Simulation summary

LDA run on orthorhombic InGaAl2P3As (space group Amm2), Amm2 configuration, 50% heteroatomic pairs (remark: doubtful: it includes the strain energy of another functional's geometry) finished: formation energy = -0.41 eV/atom
r²SCAN run on rhombohedral CdPbSSe (space group R3m) (remark: doubtful: it includes the strain energy of another functional's geometry) finished: formation energy = -0.58 eV/atom
GGA-PBEsol run on tetragonal GeY2O4 (space group I4/mmm) finished: formation energy = -2.34 eV/atom
AM05 run on rhombohedral Li2TaNbO6 (space group R3) (remark: doubtful: it includes the strain energy of another functional's geometry) finished: formation energy = -2.60 eV/atom
r²SCAN run on trigonal GeGa2Sb2S7 (space group P3m1) (remark: doubtful: it includes the strain energy of another functional's geometry) finished: formation energy = -0.38 eV/atom
optB88-vdW run on trigonal ordered ZrS0.5Se1.5 (space group P-3m1), P-3m1 configuration, 25% heteroatomic pairs (remark: doubtful: it includes the strain energy of another functional's geometry) finished: formation energy = -1.54 eV/atom
r²SCAN run on rhombohedral ordered AlP0.6As0.4 (space group R3m) (remark: doubtful: it includes the strain energy of another functional's geometry) finished: formation energy = -0.69 eV/atom
GGA-PBE run on ScGaO3 (space group R3c) finished: formation energy = -2.63 eV/atom
PET-MAD-S 1.6 (machine-learned potential) run on tetragonal Pt5TlPb (space group P4/mmm) finished: formation energy = -0.04 eV/atom
GGA-PBE run on cubic Cs2TlLaCl6 (space group Fm-3m) finished: formation energy = -2.00 eV/atom
PBEsol+D3 run on rhombohedral CdHgSTe (space group R3m) finished: formation energy = -0.32 eV/atom
PET-MAD-S 1.6 (machine-learned potential) run on hexagonal TaP (tantalum phosphide) (space group P-6m2) finished: formation energy = -1.01 eV/atom
GGA-PBEsol run on orthorhombic W2IrPt (space group Pmm2) finished: formation energy = -0.30 eV/atom
SevenNet-l3i5 (machine-learned potential) run on Bi2Sr2MgCu2O8 (space group I4/mmm) (remark: doubtful: it includes the strain energy of another functional's geometry) finished: formation energy = -1.56 eV/atom
GGA-PBE run on Cd2SSe (space group R-3m) (remark: doubtful: it includes the strain energy of another functional's geometry) finished: formation energy = -0.46 eV/atom
RPBE run on CsLiMoSe4 (space group F-43m) finished: formation energy = -0.78 eV/atom
LDA run on monoclinic Pt2AgCu3 (space group Pm) (remark: doubtful: it includes the strain energy of another functional's geometry) finished: formation energy = -0.05 eV/atom
PBE+D3(BJ) run on rhombohedral ordered GaSe0.75S0.25 (space group R3m) finished: formation energy = -0.59 eV/atom
GGA-PBE run on tetragonal BaLaInO4 (barium lanthanum indate) (space group I4mm) finished: formation energy = -2.44 eV/atom
r²SCAN run on In4GaAsSb4 (space group R-3m) finished: formation energy = -0.04 eV/atom
LDA run on Ge2ScGaTe5 (space group P3m1) finished: formation energy = -0.42 eV/atom
PET-OMat-S (machine-learned potential) run on HfPdAl (space group F-43m) finished: formation energy = -0.53 eV/atom
r²SCAN+D3(BJ) run on hexagonal InN (indium(III) nitride) (space group P-6m2), initial space group P-6m2 (remark: doubtful: it includes the strain energy of another functional's geometry) finished: formation energy = 0.25 eV/atom; vs experiment: InN (P63mc): formation enthalpy = -17 kJ/mol, or -0.0881 eV/atom
r²SCAN run on cubic rubidium lead triiodide (space group Pm-3m) finished: formation energy = -1.24 eV/atom
r²SCAN run on rhombohedral lanthanum gallate (space group R-3c), initial space group R3c (remark: doubtful: it includes the strain energy of another functional's geometry) finished: formation energy = -3.01 eV/atom
PBE+D3(BJ) run on MgS2 (space group R-3m), started as R-3m finished: formation energy = -0.94 eV/atom
SevenNet-l3i5 (machine-learned potential) run on ThSbSe (space group P4/nmm) finished: formation energy = -1.26 eV/atom
PET-OMat-S (machine-learned potential) run on trigonal ordered Sn0.5Ge0.25Si0.25 (space group P3m1) finished: formation energy = 0.10 eV/atom
GGA-PBE run on monoclinic NiAuSn6Bi2 (space group C2) (remark: doubtful: it includes the strain energy of another functional's geometry) finished: formation energy = 0.01 eV/atom
GGA-PBEsol run on trigonal ordered Sc0.5Al0.5N (space group P3m1) finished: formation energy = -1.51 eV/atom
revPBE run on ScTaO4 (space group P-4m2) (remark: doubtful: it includes the strain energy of another functional's geometry) finished: formation energy = -2.83 eV/atom
SevenNet-l3i5+D3(BJ) (machine-learned potential) run on trigonal ordered SrBr0.5I1.5 (space group P3m1) finished: formation energy = -2.09 eV/atom